Calculated properties

compound	symmetry	observed	functional	calculated smallest direct gap [eV]
SnSe<sub>2</sub>	Fd-3m	SnSe2 (phase not stated): smallest direct gap 1.97 eV (single crystal, 77 K, allowed direct transitions, n-type, optical absorption)	hybrid DFT (HSE06)	1.197